Simulation summary

crystal & symmetry & theory & result \\
\hline
BaIrCuGa$_{2}$ & P4/mmm, #123 & r²SCAN & mean atomic volume 22.8 Å³/atom \\
CaMg$_{7}$Ag$_{5}$ & Imm2, #44 & r²SCAN & bare Drude plasma energy 5.22 eV; minimum Drude plasma frequency over polarization directions 4.83 eV; lowest plasmon excitation energy 9.19 eV; localized surface plasmon resonance quality factor −ε$_{1}$/ε$_{2}$ at 633 nm 2.8; absorptance averaged over the solar spectrum in the opaque limit 16 %; T$_{vis}$ of a 10 nm film 41 % \\
C$_{14}$H$_{12}$ClN$_{3}$OS & P$\bar{1}$, #2 & r²SCAN+rVV10 & first-neighbor distance r(H–N) 1.03 Å; first-neighbor distance r(C–H) 1.08 Å; first-neighbor distance r(C–O) 1.21 Å; first-neighbor distance r(C–N) 1.33 Å; NN C–C separation 1.38 Å; first-neighbor distance r(C–S) 1.67 Å \\
La2AuGa2 & C2/m & r²SCAN & La 5d orbital occupancy per atom 2.0; occupied La 5d band center relative to the Fermi level -1.99 eV; La 4f orbital occupancy per atom 0.2; occupied La 4f band center relative to the Fermi level -1.39 eV; Au 5d orbital occupancy per atom 9.5; occupied Au 5d band center relative to the Fermi level -4.88 eV \\
Hf$_{4}$PdCu & P4/mmm, #123 & r²SCAN & elastic shear modulus 51.1 GPa; modulus of elasticity in tension 136 GPa; Poisson's ratio ν 0.33; density 12.9 g/cm3; incompressibility K 135 GPa; universal anisotropic index 2.0 \\
TbNiSi2 & Cmcm & r²SCAN & zz component of the Ni electric-field-gradient tensor in its principal axis system -0.58 ×10²¹ V/m²; electric field gradient asymmetry η at the nickel nucleus 0.41; magnitude of C$_{Q}$(Ni) 2.26 MHz; position of the highest-frequency peak in the nickel NQR spectrum 1.16 MHz \\
CaYNi$_{2}$Ge$_{4}$ & Amm2, #38 & r²SCAN & reflectivity at 450 nm 41 %; reflectivity at 550 nm 44 %; reflectivity at 633 nm 43 %; reflectivity at 650 nm 43 % \\
Na2Ca3Br8 & C2/m & r²SCAN+rVV10 & mean atomic volume 31.3 Å³/atom \\
LiSrGe$_{2}$ & Pnma, #62 & r²SCAN & ρλ product along the least favorable axis 117 ×10⁻¹⁶ Ω m² \\
Zr$_{5}$Sn$_{2}$Ge$_{2}$ & Cmce, #64 & r²SCAN & mean atomic volume 21.5 Å³/atom \\
GeTeSe & P1 & HSE & theoretical band gap 0.71 eV \\
La$_{3}$Ru$_{8}$B$_{6}$ & Fmmm, #69 & r²SCAN & real part of the dielectric function at 633 nm 1.0; imaginary part of the dielectric function at 633 nm 13 \\